DFT results

We ran r²SCAN on the (110) surface of Pt3Sb2 in Ibam (11.1 Å film) and found that its density of states within about 0.2 eV of the Fermi level is 0.416 states/eV per atom.